First-principles data

Calculations on La8AuZn2 (C2/m) with PBEsol yield an E_form of -0.22 eV atom⁻¹. Calculations on the (100) surface of ScBiO3 (Pnma) (5.8 Å thick) with r2SCAN yield a calculated band gap of 2.77 eV. With rev-vdW-DF2, we obtain for NbSnS4 (C2/m) a density of electronic states g(E) within roughly 0.2 eV on either side of the Fermi level of 0.416 states/eV per atom. With r2SCAN, we obtain for Na substituting for Mo (site 2 of 2) in α-NiMoO4 (C2/m) (1 in 4) (remark: doubtful) a substitution energy E_sub of 8.74 eV. Calculations on InGa5P4As2 (C222) with HSE06 yield a calculated widest band gap in the vicinity of the Fermi level of 1.881 eV and a calculated energy of the lowest unoccupied state relative to the highest occupied state of 1.881 eV. With HSE06, we obtain for the (110) surface of Zr2AgIn (P4/mmm) (8.8 Å thick) a work function Φ of 3.86 eV. Calculations on a neutral missing Zn atom in CaAg8Zn4 (C2/m) (26-atom cell, chemical potentials of the pure elements) with LDA (remark: doubtful: it includes the strain energy of another functional's geometry) yield a defect formation enthalpy ΔH_f of 1.21 eV. With HSE06, we obtain for a neutral H interstitial in Ba2TiNbO6 (Fm-3m) (30-atom cell, from the pure elements) (remark: doubtful: it includes the strain energy of another functional's geometry) a defect formation enthalpy ΔH_f of 1.99 eV. With r2SCAN, we obtain for the (100) surface of IrSbS (Pca21) (12.1 Å film) a surface energy of 1.28 J/m2. Calculations on a Re atom occupying a Ta lattice site in α-Ta2C (site fraction 1/18) with HSE06 yield a density of electronic states g(E) within roughly 0.4 eV on either side of the Fermi level of 0.245 states/eV per atom. Calculations on a neutral missing P atom in LiSrP (P6_3/mmc) (24-atom cell, chemical potentials of the pure elements) with HSE06 (remark: doubtful: it includes the strain energy of another functional's geometry) yield a defect formation enthalpy ΔH_f of 4.59 eV. Calculations on a Pb atom occupying a Li lattice site in cation-ordered rock-salt Li3NbO4 (site fraction 1/12) with HSE06 (remark: doubtful: it includes the strain energy of another functional's geometry) yield a substitution energy E_sub of 6.29 eV. Calculations on a neutral missing Hf atom in HfTiMoNi (P4mm) (32-atom cell, chemical potentials of the pure elements) with PBEsol yield a defect formation enthalpy ΔH_f of 3.73 eV. Calculations on the (100) surface of KGeNO (Pca2_1) (5.7 Å thick) with r2SCAN yield an IP of 4.34 eV. Calculations on the (0001) surface of CdO (P6_3/mmc) (4.7 Å thick) with LDA yield a CBM depth below vacuum of 5.17 eV. Calculations on an Ir atom occupying a Si lattice site in orthorhombic SiS2 (site fraction 1/16) with HSEsol (remark: doubtful) yield a calculated widest band gap in the vicinity of the Fermi level of 1.401 eV. Calculations on a (110)-oriented film of RuNi2Cu2Al5 (slab thickness of about 8 Å, indexed in the ordered cell, Al atoms nearest the surface replaced with In) with PBEsol yield a mean NN distance of 2.496 Å, an out-of-plane distance between the outermost atoms of 7.589 Å and a minimum distance d_min from a substitution site to any atom in the rest of the slab of 2.594 Å. Calculations on BaMoO4 (P2_1/m) with PBEsol yield an E_form of -2.55 eV atom⁻¹. Experiment gives BaMoO4 (tetragonal, I41/a) a formation enthalpy of -1516.3 kJ/mol, or -2.6192 eV/atom (298 K). With HLE16, we obtain for an Al atom occupying a C lattice site in Ba3RhC3N3 (P6_3/m) (site fraction 1/12) a maximum spin magnetic moment on a single atom of 0.095 Bohr magnetons. Calculations on PtNi6Zn2 (C2/m) with vdW-DF (remark: doubtful: it includes the strain energy of another functional's geometry) yield an E_form of -0.12 eV atom⁻¹. Calculations on LaPt4Si (Cmmm) with OFR2 yield a density of electronic states g(E) within roughly 0.4 eV on either side of the Fermi level of 0.406 states/eV per atom. With r²SCAN+rVV10, we obtain for Li substituting for Hg in BaPbHgO2Br2 (Cm) (1 in 4) a net spin magnetization integrated over the cell of 1 Bohr magnetons and a maximum spin magnetic moment on a single atom of 0.220 Bohr magnetons. Calculations on the (10-10) surface of Cs2LaAgI6 (P-3m1) (7.2 Å film) with PBEsol yield a calculated minimum vertical band gap of 2.801 eV. Calculations on a neutral missing Nb atom (5-fold site) in Nb6Si5 (C2/c) (44-atom simulation cell, Si-rich chemical potentials) with PBEsol yield a defect formation enthalpy ΔH_f of 1.41 eV. With r²SCAN+D3(BJ), we obtain for a Sb atom occupying a Pt lattice site (site 1 of 2) in TiPt3Te8 (P-3m1) (site fraction 1/12) a density of electronic states g(E) within roughly 0.4 eV on either side of the Fermi level of 0.433 states/eV per atom. Calculations on MgGa2SeSTe2 (P1) with r2SCAN yield an effective mass of electrons of 0.22 m_0. Calculations on W substituting for Sc in YSc2Pt9 (P4/mmm) (1 in 4) with HSE06 (remark: doubtful: it includes the strain energy of another functional's geometry) yield a substitution energy E_sub of 3.11 eV. With PBEsol, we obtain for Cs3CoCl5 (I4/mcm) a calculated energy of the lowest unoccupied state relative to the highest occupied state of 0.869 eV. Calculations on neutral antisite vanadium on the Al sublattice in V3Al (Fm-3m) (32 atoms/cell) with SCAN+rVV10 (remark: doubtful: the average over energy may be far from the value at the Fermi level itself, and can even change the other way) yield a density of electronic states g(E) within roughly 0.4 eV on either side of the Fermi level of 1.021 states/eV per atom. With HSE06, we obtain for a neutral O interstitial in Pb2AlTaO6 (Fm-3m) (30 atoms/cell) a largest host-atom relaxation distance of 0.451 Å. Calculations on the (010) surface of FeCo3Pt (P2_1/m) (3.6 Å thick) with EV93 yield a total magnetic moment per atom of 1.83 μB/atom. With TM, we obtain for Cl substituting for O (site 2 of 6) in NbTi3O8 (Pmm2) (1 in 16) (remark: doubtful: it includes the strain energy of another functional's geometry) a substitution energy E_sub of 2.53 eV.